Computed values

With ωB97M-V/SMD//B3LYP-D4 with no outer waters, we obtain for the monocation [Co(C9H6NO)(H2O)4]⁺ in water solution (octahedral, quartet, ligand bound by 1 phenolic O and 1 ring N; ligand, in any protonation state: 8-hydroxyquinolinate) a highest occupied MO energy of -7.650 eV, a lowest virtual orbital energy εL (possibly a diffuse state) of 0.246 eV, a continuum-model energy of solvation of -315.2 kJ/mol and an electric dipole moment μ (centre-of-mass origin) of 13.47 D.
With ωB97M-V/SMD//B3LYP-D4 with no outer waters, we obtain for aqueous-phase [As(C2H4NO2)2(OH)] (seesaw, singlet, ligand bound by 2 amine N and 1 carboxyl O; ligand, in any protonation state: glycinate) a highest occupied MO energy of -9.588 eV, a lowest virtual orbital energy εL (possibly a diffuse state) of 0.958 eV, a continuum-model energy of solvation of -216.6 kJ/mol and a molecular dipole moment of 20.46 D.
With ωB97M-V/SMD//B3LYP-D4 with no outer waters, we obtain for the monocation [Zn(C3H4N2)2(OH)(H2O)]⁺ in water solution (distorted tetrahedral, singlet, ligand bound by 2 ring N, protonated at ring N ×2; ligand, in any protonation state: imidazole) a highest occupied MO energy of -9.370 eV, a lowest virtual orbital energy εL (possibly a diffuse state) of 0.575 eV, a continuum-model energy of solvation of -278.2 kJ/mol and an electric dipole moment μ (centre-of-mass origin) of 8.67 D.
Calculations on aqueous-phase [In(C2H4NO2)3] (distorted octahedral, singlet, ligand bound by 3 amine N and 3 carboxyl O; ligand, in any protonation state: glycinate) with ωB97M-V/SMD//B3LYP-D4 with no outer waters yield a highest occupied MO energy of -10.080 eV, a lowest virtual orbital energy εL (possibly a diffuse state) of 0.460 eV, a continuum-model energy of solvation of -266.7 kJ/mol and a molecular dipole moment of 13.56 D.
With ωB97M-V/SMD//B3LYP-D4 with no outer waters, we obtain for the monocation [Au(CH3N5)(OH)2(H2O)]⁺ in water solution (square planar, singlet, ligand bound by 1 ring N, protonated at ring N; ligand, in any protonation state: 5-aminotetrazolate) a highest occupied MO energy of -9.928 eV, a lowest virtual orbital energy εL (possibly a diffuse state) of -1.060 eV, a continuum-model energy of solvation of -308.2 kJ/mol and an electric dipole moment μ (centre-of-mass origin) of 8.72 D.